{"compound": "4H-silicon carbide", "system": "V_C-N_C associate, hk configuration on C sites, total magnetic moment 1 μ_B for q = +2 and 0 μ_B for q = +1", "method": "HISS", "remark": "a lower electronic state was found; the pair isn't bound at some charges; such values missed their lab check", "E(q = +2, R_eq of q = +1) − E(q = +2, R_eq of q = +2) [eV]": 0.84, "HR factor, q = +2, starting at the q = +1 geometry": 27, "effective phonon energy ħΩ in charge state +2, along the +2/+1 configuration coordinate [meV]": 29, "E(q = +1, R_eq of q = +2) − E(q = +1, R_eq of q = +1) [eV]": 0.95, "HR factor, q = +1, starting at the q = +2 geometry": 23, "effective phonon energy ħΩ in charge state +1, along the +2/+1 configuration coordinate [meV]": 39}